Simulation summary

ordered Mg0.5Cd0.5S0.5Se0.5 [P3m1], at 6 GPa
functional: PET-OMAD-S (machine-learned potential)
V/N: 23.1 Å3/atom

AgAu2Mo [P4/mmm]
functional: r2SCAN
formation energy from the elements: 0.13 eV per atom

AlI4Y [C2/m], constrained to the YGaI4 lattice
functional: rVV10
min. optical phonon freq. at Γ (imag. as negative): 35.40 cm⁻¹

CoCuSn4 [P4/mmm]
functional: PBEsol
remark: without LO-TO splitting
maximum zone-center phonon frequency (no LO-TO splitting): 187 cm⁻¹